HSE predicts that In-site Na in GaInZnO4 [R3m] (modeled as ordered, charge state q = -2) (remark: its small supercell probably lowers the symmetry) has a smallest eigenvalue of the on-site force-constant matrix of Na of 2.8 eV/Å², an on-site IFC of Na (intermediate axis) of 5.7 eV/Å² and a maximum principal value of the onsite force-constant tensor Φ_ii of the sodium atom of 5.8 eV/Å².

scalar-relativistic r²SCAN predicts that a two-atom system of uncharged Ar and Cs in free space (lowest-energy electronic state found) has an energy of the next electron configuration found above the lowest at 0.25 Å separation of 0.13 eV, an energy of the next electron configuration found above the lowest at 0.3 Å separation of 0.22 eV, an energy of the next electron configuration found above the lowest at 0.8 Å separation of 0.25 eV, an energy of the next electron configuration found above the lowest at 1 Å separation of 0.45 eV, an energy of the next electron configuration found above the lowest at 1.1 Å separation of 0.22 eV and an energy of the next electron configuration found above the lowest at 1.2 Å separation of 0.72 eV.

r²SCAN gives an H atom (of a hydroxyl; nearest O at 0.979 and 1.67 Å; its O has Zn at 1.94 Å (which has 4 O), In at 2.06 Å (5 O)) at interstitial H (charge +1; as a hydroxyl; nearest metals Zn at 2.5 Å, Zn at 2.5 Å, Zn at 2.5 Å, In at 2.6 Å and In at 2.7 Å) in amorphous 2:1:2 indium-gallium-zinc oxide (remark: such values missed their lab check, which had only other elements; a learned potential made the glass; the structure isn't a minimum in HSE06) a C_Q (e²qQ/h) of ²H of 0.242 MHz and an EFG asymmetry parameter η of 0.05.

rev-vdW-DF2//r²SCAN+rVV10 predicts that AlMeCl2 adsorbed on Si(100)-(2×1), with one H on each dimer atom (coverage 0.85 per nm², intact) (remark: not checked against measurements; counts from the monomer, though the vapour can be largely dimers) has an adsorption energy, negative when adsorption is favourable of -0.63 eV.

HSE06//r²SCAN+rVV10 gives the reaction O(surface) + Cl2(g) → 2 Cl(surface) + 1/2 O2(g) on initially bare (100) surface of NiO after replacing 0.7 O per nm² with 2 Cl each (simulation cell with a 1.38 nm² cross-section parallel to the surface) (remark: not checked against measurements) an integral reaction energy at this coverage, averaged from zero coverage of -0.25 eV.

r²SCAN-D4//ωB97X-D3(BJ) gives the gas-phase electron-impact dissociative ionization AlCl2Br + e⁻ → Br⁺ + AlCl2 + 2e⁻ (remark: not checked against measurements) a thermochemical reaction threshold ΔE(0 K) of 16.00 eV.

r²SCAN-D4//ωB97X-D3(BJ) gives the gas-phase dissociative ionization e⁻ + GaH(OMe) → GaH⁺ + OCH3 + 2 e⁻ (remark: not checked against measurements) a thermochemical reaction threshold ΔE(0 K) of 10.75 eV.

r²SCAN+rVV10 predicts that the etch step (*O)3Zr(OH) + HF(g) + H2O(g) → (*O)3ZrF + H2O(g) + H2O(g) (HF replacing OH, with H2O as the proton's relay; Zr in place of the reacting Si atom) on α-cristobalite SiO2 cut along the (101) plane and hydroxylated to 4.9 Q³ Si–OH groups per nm² (computational cell spanning 1.63 nm² in the surface plane) has a calculated HOMO–LUMO gap of the thin slab before the step, including surface states of 6.32 eV and a calculated gap between the highest occupied and lowest unoccupied levels of the thin slab, surface states included, after the step and loss of any gaseous product of 6.46 eV.

scalar-relativistic r²SCAN gives an isolated pair of neutral K and Sc atoms (lowest electronic state found, head-on collision, by centre-of-mass energy) (remark: not checked against measurements) an apsis of the collision at 1000 eV of 0.4766 Å and an apsis of the collision at 3000 eV of 0.3118 Å.

detailed balance with unit sticking on optB88-vdW//rev-vdW-DF2 predicts that C2H2* on Ru(10-15) (remark: the same calculation in rev-vdW-DF2 missed its lab check on binding energies) has a lg(k_des/s⁻¹) at T = 200 °C of -16.2, a lg(k_des/s⁻¹) at T = 300 °C of -10.5 and a lg(k_des/s⁻¹) at T = 400 °C of -6.4.

scalar-relativistic CCSD(T) gives a two-atom system of uncharged Ti and La in free space (spin-polarized (unrestricted), lowest state found) (remark: unlike r2SCAN's) a net number of unpaired electrons at 1.5 Å of 1.

harmonic transition-state theory on optB88-vdW//rev-vdW-DF2 predicts that the dissociation of adsorbed MoO2Br2 into adsorbed MoOBr2 and O on Mo(111) (remark: the same calculation in rev-vdW-DF2 missed its lab check on barriers; it probably has a faster way to split) has a log10(k_f/s⁻¹) at 200 °C of 5.7, a log10(k_f/s⁻¹) at 300 °C of 7.0, a log10(k_f/s⁻¹) at 400 °C of 7.9, a log10 of the reverse rate coefficient in s⁻¹ per surface site at 300 °C, for unit coverages of the reacting species of 6.6 and a log10 of the probability of reaction per surface impingement from the gas at 300 °C of 0.0.